Computed values

NbPt12Zn3 (P4/mmm); r2SCAN meta-GGA; cell length a: 3.924 angstrom; lattice constant c: 15.58 angstrom
TlCrOsO6 (P312), neutral Cr_i defect, 27-atom cell; HSE06 hybrid DFT (remark: doubtful: the moment doesn't fit the electron count, so bands are partly filled on this k-mesh); calculated energy gap between occupied and unoccupied states: 0.000 eV; net magnetic moment of the simulation cell (spin only): 8.75 μB; max. atomic spin moment m_s: 2.844 μB
MgCu2In2S5 (Cm), (010) surface, 3.9 Å film; HSE06 hybrid DFT; conduction band minimum below the vacuum level: 3.74 eV
Ca2AuCu (P4/mmm), Zn_Cu defect, 1 in 8; DFT (PBEsol); density of electronic states g(E) within roughly 0.4 eV on either side of the Fermi level: 0.639 states/eV per atom